## bare Cu(111) surface versus a methylated amorphous SiO$_2$ surface used to model SiOCH, with 2.8 Si-CH$_3$ and 1.4 OH per nm², initial uptake of (cyclopentadienyl)trimethoxohafnium with no inhibitor, precursor at 10 Pa
transition-state theory on optB88-vdW//r2SCAN+rVV10 (no better than guessing on published processes) results
remark: r2SCAN+rVV10 missed its lab check on sticking probabilities; first steps on ideal surfaces, not a film's selectivity; one patch of a glass that a learned potential made; the slab may have a lower form; this approach missed its lab check on selectivity
base-10 logarithm of the uptake rate on Cu(111) relative to SiOCH at 250 °C: -5.9